OH-terminated α-cristobalite SiO₂(101), 4.9 single SiOH/nm², reaction O-SiH3* + NH3 → O-SiH2(NH2)* + H2 (co-reactant's ligand exchange; following O-H* + SiH3(NiPr2) → O-SiH3* + HNiPr2; the grafted Si is bonded to one O of the surface), 1.63 nm² simulation cell by transition-state theory on rev-vdW-DF2//r2SCAN+rVV10 (remark: r2SCAN+rVV10 missed its lab check on barriers; a higher saddle may lie on the way) → decadic logarithm of the rate per available site in 1/s, from the gas phase over the barrier, at 1 Torr and 100 °C -6.4, decadic logarithm of the rate per available site in 1/s, from the gas phase over the barrier, at 1 Torr and 200 °C -5.0, decadic logarithm of the rate per available site in 1/s, from the gas phase over the barrier, at 1 Torr and 300 °C -4.1, decadic logarithm of the rate per available site in 1/s, from the gas phase over the barrier, at 1 Torr and 400 °C -3.5, log k (base 10, s⁻¹) referenced to the adsorbed state, T = 100 °C -5.0, log k (base 10, s⁻¹) referenced to the adsorbed state, T = 200 °C -1.9
low-density amorphous structure of InGaZnO₄ at 5.53 grams per cubic centimetre, Ga atom (bonded to 4 O; 2.26 Å from the defect) at interstitial H (charge -1; as a hydroxyl; nearest metals Ga at 2.3 Å, Zn at 2.4 Å, Zn at 2.7 Å, Ga at 2.8 Å and In at 2.9 Å) by r2SCAN (remark: not checked against measurements; a learned potential made the glass; metals trap two of the electrons, and in HSE06 such forms are almost never as stable as charge +1; without the cell's charged background, about 0.2 eV higher per unit of positive charge; with the core hole its sign may differ) → initial-state contribution to the Ga 1s binding energy shift from the average over Ga atoms in the defect-free film 0.04 eV, initial-state Ga 1s core-level binding energy shift relative to the same atom in the defect-free structure 0.23 eV
pristine Mo(110), tricarbonyl(cycloheptatriene)molybdenum adsorbed on a full inhibitor layer of bis(dimethylamino)dimethylsilane (bound by SiMe2(NMe2)2 → SiC6H17N2* + ½ H2; 2.0 per nm²), less one molecule per cell,, 1.54 nm² supercell, gas pressure 10 Pa by transition-state theory on rev-vdW-DF2//r2SCAN+rVV10 (remark: not checked against measurements; the adsorbed molecule has taken so much charge that it has all but reacted; with estimated vibrations) → log10 of the equilibrium fractional coverage of the molecular (non-dissociated) precursor state at 250 °C, ignoring its reactions 0.0
aqueous oxidation of the Si-As bond of SiH2(OH)-AsH2 (a cluster model of arsenic-doped silicon) by H2O2, +3 explicit H₂O, c(etchant) = 1 mol/L, stepwise oxidation, alternative to the most favorable path found by DLPNO-CCSD(T)/CBS//B3LYP-D4 plus ωB97M-V/SMD solvation (remark: this method missed its lab check) → Gibbs free energy of activation ΔG‡ at 25 °C for the greatest climb from the reactants or any previously reached minimum 110.4 kJ mol⁻¹
pristine Pt(111), reaction MoCl5 → MoCl4* + Cl* at a full inhibitor layer of (dimethylamino)trimethylsilane (bound by SiMe3(NMe2) → SiC5H14N* + ½ H2; 1.8 per nm²), 1.67 nm² periodic slab model by optB88-vdW//r2SCAN+rVV10 (remark: not checked against measurements; its electronic state is in doubt; the inhibitors move aside, over an unknown barrier) → reaction energy with the products still adsorbed, referenced to the separated reactants -1.69 eV
solid W(C8H10)(CO)3 (C8H10 has SMILES Cc1cccc(C)c1), molecular crystal, space group P21/m, Z = 2 in the primitive cell, hypothetical structure based on the Cr analogue by rev-vdW-DF2 → mean W-C bond length 2.242 angstrom, intermolecular d_min(O···H) 2.32 angstrom, intermolecular d_min(C···H) 2.62 angstrom, intermolecular d_min(O···C) 3.13 angstrom, intermolecular d_min(W···C) 4.19 angstrom
AlF₃* on Ru(0001) by rev-vdW-DF2 → d_min(Al–Ru), adsorbate Al to surface Ru 2.59 angstrom, d_min(F–Ru), adsorbate F to surface Ru 2.23 angstrom, longest intra-adsorbate Al-F bond length 1.75 angstrom
pre-reaction complex for the gas-phase abstraction reaction MoOF₄ + CH₃ → MoOF₃ + CH₃F, doublet state by r2SCAN-D4//ωB97X-D3(BJ) (remark: not checked against measurements) → ΔH(298 K) relative to separated reactants -22.4 kJ mol⁻¹
OH-terminated m-HfO₂(-111) (terminal OH: 2.3 nm⁻², bridging OH: 2.3 nm⁻²), O atom (in CH3O; bonded to C, and to Hf of the surface; accepting 2 H bonds from O) of reacted SiMe3(OMe) (split into C3H9Si (on O) and CH3O (on Hf)), θ = 0.76 nm⁻² by PBEsol ΔSCF on r2SCAN+rVV10 geometries (remark: its lab check passed, but had no case like this; other products may be lower) → O 1s core-electron binding energy (CEBE) from the adsorbate-free substrate's vacuum level on a scale anchored to one measured line 536.22 eV, EB(O 1s) − EB(substrate O 1s) 0.87 eV
ZnTe (F-43m), interstitial Mg by r2SCAN+rVV10 (remark: the guest may have taken a host atom's site) → Bader charge on Mg for defect charge state q = 0 1.60 e
a-Si₃N₄ slab terminated by NH₂ (4.3 nm⁻²) and NH (4.3 nm⁻²), reaction [C4H10O3Si]H* + HfCp(NMe2)3 → [C4H10O3Si]Hf(C5H5)(NMe2)2* + HNMe2 (HfCp(NMe2)3 = (cyclopentadienyl)tris(dimethylamido)hafnium) at a full inhibitor layer of butyltrihydroxysilane (bound by Si(nBu)(OH)3 + NH2* → SiC4H11O3* + NH3; 3.4 per nm²), 1.16 nm² periodic slab model by r2SCAN+rVV10 (remark: an unconfirmed saddle; one patch of a glass that a learned potential made; the slab has a lower form) → H–N distance of the forming or breaking bond in the activated complex 1.13 angstrom, Hf–O distance of the forming or breaking bond in the activated complex 2.96 angstrom, O–H distance of the forming or breaking bond in the activated complex 1.32 angstrom, Hf–N distance of the forming or breaking bond in the activated complex 2.21 angstrom
Si (P6₃/mmc, #194), Sb-on-Si substitutional defect at the (0001)-plane I3 (T2) SF, +1 charge state, referenced to the corresponding site in the bulk by HSE06 on r2SCAN geometries (VASP) (remark: not checked against measurements) → site energy at 1.2 Å from the fault center (hexagonal stacking) -0.007 eV, relative energy of the site with local cubic stacking at a distance of 2.0 Å from the middle of the fault 0.033 eV